First-principles data

C_i near SiO2/4H-SiC on the polar (0001) and (0001̄) faces (model 3), 5.0 Å from the C-face 4H-SiC (000-1) interface (interface 2) into the amorphous SiO2, (1 O + 1 Si) bonded at q = +2, (1 O + 2 Si) bonded at q = -2
functional: HSE06
remark: one site in one model; a metastable level; includes a wider rearrangement of the stack; this method missed its lab check
E(+1/0) − E_V in terms of the 4H-SiC valence band edge: 0.09 eV
depth of the +1/0 charge transition level below the conduction band edge of 4H-SiC: 3.05 eV
Fermi level above the amorphous SiO2 VBM at which charge states +1 and 0 have equal formation energy: 2.59 eV
E_CBM(a-SiO2) − ε(+1/0): 4.89 eV